Simulation summary

- polar orthorhombic (Pca21) HfO2 with V on 12.5% of the cation sites and compensating vacancies on 3.12% of the cation sites, stress-free, one quasi-random Hf27V4O64 cell: r2SCAN meta-GGA (remark: not checked against measurements) ε∞ (mean) 4.99
- otherwise H-terminated Si(110), band of the antisymmetric Si-H stretch of SiH3 bonded to Si (2 modes per cell) at the reacting site before the step Si2H5* → SiH* + SiH4(g) (at two bonded surface atoms (Si-Si2H5 and Si-H)), 1.3 nm² cell: r²SCAN+rVV10 minimum harmonic wavenumber among the band's modes 2216 cm^-1, position of the band's highest-lying mode in the harmonic approximation 2221 cm^-1
- isolated system of one neutral magnesium atom and one neutral scandium atom, lowest electronic state found, head-on collision, by centre-of-mass energy: scalar-relativistic PBE0 (remark: not checked against measurements) distance of closest approach at 1 eV 2.269 Å, distance of closest approach at 3 eV 1.949 Å, distance of closest approach at 10 eV 1.541 Å, distance of closest approach at 30 eV 1.222 Å, distance of closest approach at 100 eV 0.908 Å, distance of closest approach at 300 eV 0.628 Å
- intermediate in the aqueous cleavage of the Ge-Si bond of GeH2(SiH3)-SiH3 (a cluster model of SiGe) by HF with H3O⁺, 3 further explicit waters, etchant at 1 mol/L, its parts already together, direct path with no adduct; at this point: with the bond broken and a new group on the center: B3LYP-D4/C-PCM distance between the central Ge and the leaving Si 3.647 Å, Ge–F bond distance (new bond) 1.874 Å, new bond–leaving group bond angle 79 degrees
- bare TiN(100), surface N atom (bonded to 5 Ti, and to C of the adsorbate; 0.4 Å above the adsorbate-free surface's top heavy atom) beside intact adsorbed tBuCOOH, coverage 0.86 per nm²: RPBE ΔSCF on r²SCAN+rVV10 geometries (remark: its lab check passed, but had no case like this; at best metastable, as a reacted form is lower) N 1s core-electron binding energy (CEBE) from EF on a scale anchored to one measured line 397.39 eV, XPS chemical shift of N 1s from the substrate component 0.17 eV
- antiparallel bilayer of SnS2 on GaSe with its upper layer shifted 1/6 of the cell's long diagonal from AbbA AcB stacking, sites lettered from the bottom, anions in capitals, strained to a common lattice, AbbA BaC is at 1/3: r²SCAN+rVV10 (remark: not checked against measurements) relative energy ΔE referenced to AbbA BaC stacking 45.49 meV per unit cell, interlayer separation measured between the facing planes of atoms 3.575 Å, electrostatic potential of the top vacuum region relative to the bottom one -29.5 mV
- slab model of the monoclinic Hf0.5Zr0.5O2 (010) surface (P21/c, free-standing, 4 cation layers), Hf and Zr in alternate planes, bare: HSE06 on r²SCAN+rVV10 geometries (remark: not checked against measurements; the film left that phase as it relaxed, and what it became depends on the search; the k-mesh can miss a band edge) ionisation potential averaged over the two faces 9.13 eV, electron affinity averaged over both surfaces 3.66 eV, computed bandgap (counting any surface states) 5.47 eV
- the gas-phase reaction Mg(dmap)2 → Mg(dmap) + dmap, dmap: 1-dimethylamino-2-propoxo: a collision-limit estimate on CCSD(T)//PBE0-D3(BJ) (remark: not checked against measurements) log10(k∞,max/s⁻¹) at 200 °C -34.7, log10(k∞,max/s⁻¹) at 300 °C -24.8, log10(k∞,max/s⁻¹) at 400 °C -17.9
- isolated system of one neutral ruthenium atom and one neutral xenon atom, lowest electronic state found, relative to the separate atoms: scalar-relativistic r²SCAN (remark: not checked against measurements) E_int at R = 0.8 Å 662.7 eV, E_int at R = 0.9 Å 420.9 eV, E_int at R = 1 Å 273.8 eV, E_int at R = 1.1 Å 178.6 eV, E_int at R = 1.2 Å 117.4 eV, E_int at R = 1.3 Å 77.47 eV
- gaseous SeOF3, name: trifluorooxoselenium: binary-encounter-Bethe (BEB) theory on Hartree-Fock orbitals with an ωB97M-V threshold (remark: not checked against measurements) ionization rate constant Kiz for Maxwellian electrons at Te = 2 eV 1.7e-17 m³/s, ionization rate constant Kiz for Maxwellian electrons at Te = 3 eV 2.5e-16 m³/s, ionization rate constant Kiz for Maxwellian electrons at Te = 5 eV 2.9e-15 m³/s, ionization rate constant Kiz for Maxwellian electrons at Te = 10 eV 2.5e-14 m³/s
- clean Ru(0001) surface, band of the Ru-C stretch of CH2 bonded to C and three Ru (mixed with the skeletal bend at Ru bonded to C and 9 Ru; one mode per cell) at the reacting site before the step Et* + H* → C2H6 (earlier: C2H6 dissociates at a bond to H), 1.0 nm² cell: r²SCAN+rVV10 average bond length for the stretching mode 2.189 Å, Cartesian IFC between the bonded atoms in the bond direction 3.6 eV/Å², proportion of the band due to the named motion 57 %
- gaseous GeMe2: PBE0-D3(BJ) (remark: a structure keeps a stray imaginary mode) Ge-C bond length (central atom to ligand) 1.991 Å, IAO atomic charge at the Ge center 0.53 e, atoms-in-molecules (AIM) charge of the central Ge atom 0.86 e
- gas-phase dissociation Hf(MeCp)Me → Hf(MeCp) + CH3: ωB97M-V//ωB97X-D3(BJ) (remark: not checked against measurements; spin-contaminated) bond strength (BDE, 0 K) 3.13 eV
- NH2/NH-terminated amorphous Si3N4 (4.3 NH2/nm², 4.3 NH/nm²), bis(cyclopentadienyl)ruthenium adsorbed, 1.16 nm² cell: transition-state theory on rev-vdW-DF2//r²SCAN+rVV10 (remark: not checked against measurements; one patch of a glass that a learned potential made; the slab has a lower form) Arrhenius activation energy for molecular desorption (250 °C) 0.58 eV, log10 of the first-order rate constant for molecular desorption in s⁻¹ at 150 °C 9.6, log10 of the first-order rate constant for molecular desorption in s⁻¹ at 250 °C 10.9, log10 of the first-order rate constant for molecular desorption in s⁻¹ at 350 °C 11.8, log10 of the first-order rate constant for molecular desorption in s⁻¹ at 450 °C 12.4
- decomposition of surface-bound CCN to surface CN and a C adatom on Si-terminated tetragonal WSi2(112): harmonic transition-state theory on RPBE//rev-vdW-DF2 log10 of the forward rate coefficient in s⁻¹ at 200 °C -4.0, log10 of the forward rate coefficient in s⁻¹ at 300 °C -0.9, log10 of the forward rate coefficient in s⁻¹ at 400 °C 1.3
- In3AlAs4 [P-43m], interstitial Ru, an ordered alloy: DD-RSH-CAM (remark: a lower state may be missing; spin-orbit coupling matters here, and is left out; less sure for a partly filled d or f shell; this method missed its lab check) charge-state transition level (+/0) referenced to the VBM 0.60 eV, charge-state transition level (+/0) under the CBM 0.56 eV
- the reaction CH2NH* → CH2* + NH* on W(110): optB88-vdW//rev-vdW-DF2 (remark: not checked against measurements) energy of reaction with all species adsorbed separately -1.14 eV
- scission of surface-bound MoO(CH3)Cl3 into surface-bound MoOCl3 and CH3 on Mo(110): harmonic transition-state theory on optB88-vdW//rev-vdW-DF2 (remark: the same calculation in rev-vdW-DF2 missed its lab check on barriers; a lower path, on which other bonds change too, may exist; a reactant or product has no intact minimum) log10 of the reverse reaction rate per site in s⁻¹ at unit coverages and 300 °C -1.8
- F on O's site in amorphous In-Ga-Zn oxide (In:Ga:Zn = 2:3:1), at an O site originally bonded to Ga at 1.84 Å, Ga at 1.87 Å, In at 2.07 Å, Fermi level at the conduction band minimum, against ½F2 and ½O2: HISS (remark: a learned potential made the glass; not checked against measurements; one site in one model; includes a lasting rearrangement of the glass) E_f (q = -1) 0.88 eV
- amorphous multicomponent oxide with In, Ga and Zn cations in a mole ratio of 4:1:1, O atom (bonded to 3 In; to 3 In and 1 Ga without the defect; 2.81 Å from the defect) at an O vacancy (charge +2; the missing O was bonded to 2 In and 2 Ga; nearest metals Ga at 2.2 Å, In at 2.3 Å, In at 2.5 Å, Ga at 2.8 Å and Zn at 3.3 Å): LAK on r²SCAN geometries (remark: such values missed their lab check; a learned potential made the glass; includes a lasting rearrangement of the glass) oxygen-17 quadrupolar coupling C_Q 5.56 MHz
- diamond-cubic Ge [Fd-3m], Rh on Ge's site: DD-RSH-CAM (remark: a further charge may be stable; this method missed its lab check) lowest stable charge state -1 e
- gas-phase dissociative ionization e⁻ + Mn(allyl)2 → Mn(allyl) + allyl⁺ + 2 e⁻: PBE0-D3(BJ)//ωB97X-D3(BJ) (remark: not checked against measurements; a ground state's spin is unsure) reaction threshold energy from thermochemistry at 0 K 10.23 eV
- Ta2V3Si [P63/mmc, no. 194], r2SCAN structure: r²SCAN + Boltzmann transport with a constant mean free path (remark: this method missed its lab check) ordinary Hall effect (OHE) coefficient in a weak a-axis magnetic field at 295 K (negative for electrons) 3.30 ×10⁻¹⁰ m³/C, low-field ordinary Hall coefficient RH at 295 K for B ∥ c -3.23 ×10⁻¹⁰ m³/C, 295 K ordinary Hall coeff. (low field, avg. over directions, − for electrons, + for holes) 1.13 ×10⁻¹⁰ m³/C
- 4-layer stack of InSe in AbbA BaaB AbbA BaaB stacking, sites lettered from the bottom, anions in capitals: optB86b-vdW (remark: not checked against measurements) V_2 − V_1 (mean electrostatic potential at each layer's atoms, layers numbered from the bottom) 17.8 mV, V_3 − V_2 (mean electrostatic potential at each layer's atoms, layers numbered from the bottom) 0.0 mV, V_4 − V_3 (mean electrostatic potential at each layer's atoms, layers numbered from the bottom) -17.8 mV
- Ru/Si-terminated RuSi(110) (CsCl structure) with one Si atom at a depth of 2.1 Å replaced by Pt: rev-vdW-DF2 height h of Pt above the top atoms of the bare surface -2.09 Å, deviation of the platinum atom from the regular lattice position 0.01 Å, Pt–Ru nearest-neighbour distance 2.54 Å, Pt–Si nearest-neighbour distance 2.92 Å, net Bader charge of Pt -0.42 e, largest shift in a host atom's position 0.13 Å
- a-HfO2 with a surface OH coverage of 6.7 per nm², reaction [C5H7O2]* + HfCp(NMe2)3 → NMe2* + [C5H7O2]Hf(C5H5)(NMe2)2* (HfCp(NMe2)3 = (cyclopentadienyl)tris(dimethylamido)hafnium) at a full inhibitor layer of acetylacetone (enol) (bound by Hacac + OH* → C5H7O2* + H2O; 3.3 per nm²), 1.19 nm² cell, gas at 10 Pa: transition-state theory on HSE06-D3(BJ)//r²SCAN+rVV10 (remark: not checked against measurements; a higher saddle may lie on the way; from a constrained structure, not a true saddle; one patch of a glass that a learned potential made; the product can fall back, so it assumes a further step that takes 1 s; with estimated vibrations) log10(net TOF / s⁻¹) at 150 °C, without competing reactions -26.8, log10(net TOF / s⁻¹) at 250 °C, without competing reactions -24.9, log10(net TOF / s⁻¹) at 350 °C, without competing reactions -24.1
- amorphous multicomponent oxide with In, Ga and Zn cations in a mole ratio of 4:2:3, In atom (bonded to 5 O; to 6 O without the defect; 3.95 Å from the defect) at interstitial H (charge -1; as H on metal; nearest metals Zn at 1.6 Å, Zn at 2.0 Å, Ga at 2.5 Å, In at 3.2 Å and In at 3.2 Å): HSE06 on r²SCAN geometries (remark: such values missed their lab check, which had only other elements; a learned potential made the glass; usually not the lowest form at this charge) ¹¹⁵In quadrupolar coupling constant C_Q -225 MHz
- reaction Ir(Me-amd)(CO)2* + H* → Ir(CO)2* + HMe-amd* on Si-terminated IrSi(011) (axes b < a < c), HMe-amd: N,N'-dimethylacetamidine, Me-amd: N,N'-dimethylacetamidinate: RPBE//rev-vdW-DF2 (remark: this method puts whole depositions too far uphill) energy of reaction with all species adsorbed separately -1.16 eV
- fluorinated (111) surface of cubic bixbyite In2O3, 3.4 F atoms/nm², reaction In* + 3 F* + 3 Hacac(g) → In vacancy + In(acac)3(g) + 3 HF(g) at a top In atom (originally bonded to 3 O and 3 F), 1.78 nm² cell: RPBE//r²SCAN+rVV10 (remark: r2SCAN+rVV10 missed its lab check on which materials etch) net reaction energy per atom removed 3.23 eV
- reaction CpH* → (Cp)* + H* on Ni-terminated δ-Ni2Si(100) (axes b < a < c): harmonic transition-state theory on r²SCAN+rVV10//rev-vdW-DF2 (remark: the same calculation in rev-vdW-DF2 missed its lab check on barriers) log10 of the forward rate coefficient in s⁻¹ at 200 °C 3.5, log10 of the forward rate coefficient in s⁻¹ at 300 °C 5.3, log10 of the forward rate coefficient in s⁻¹ at 400 °C 6.5, log10 of the reverse reaction rate per site in s⁻¹ at unit coverages and 300 °C 6.7, log10 of the reaction probability per incident gas molecule at 300 °C 0.0
- InGaZnO4 [P2/m, no. 10], complex of a tin-for-gallium substitution and fluorine in an interstitial position (Sn_Ga–F_i), Ga and Zn ordered in rows, charge +1, spin 1/2, about Cs symmetry, nucleus: Zn with 4 O at 1.96 to 1.99 Å, 3.53 Å from the atom with the most spin, mean of 2 alike: HSE06 hybrid DFT (remark: the isotropic part lacks core polarization) isotropic hyperfine coupling constant of ⁶⁷Zn -8.93 MHz, ⁶⁷Zn anisotropic hyperfine constant b (A∥ = a + 2b) -0.86 MHz
- reaction PH2(NCO)(g) + e⁻ → PH(NCO)⁺(g) + H(g) + 2e⁻: B2GP-PLYP-D3(BJ)//ωB97X-D3(BJ) (remark: not checked against measurements) reaction threshold energy from thermochemistry at 0 K 11.68 eV